orthorhombic intermetallic BaCu3In2 (Cmcm); r²SCAN; bandwidth of hyperbolic dispersion: 0.00 eV; mean imaginary part of the interband dielectric function from 800 to 2500 nm: 44